| compound | space group | case | method | remark | volume per atom [Å^3/atom] |
|---|---|---|---|---|---|
| GaBAl4N6 | Cm, no. 8 | - | PET-OMAD-S (machine-learned potential) | - | 9.8 |
| VSnS2Te2 | P3m1 | - | HSE06+D3(BJ) | - | 23.2 |
| Sn5Ge2Si3 | Imm2, no. 44 | (100) in-plane biaxial strain of -2.4% | DFT (PBEsol) | - | 26.8 |
| AuAgIn2 | Pm, no. 6 | - | DFT-LDA | - | 19.8 |
| In4LaY | F-43m, no. 216 | - | r2SCAN meta-GGA | doubtful | 26.2 |
| HfTi3C2As2 | P3m1, no. 156 | - | r2SCAN meta-GGA | - | 13.9 |
| InAl3P3As | Amm2 | at 1 GPa | PET-OMat-S (machine-learned potential) | - | 22.5 |
| niobium trialuminide | P4/mmm, no. 123 | - | DFT-LDA | - | 16.0 |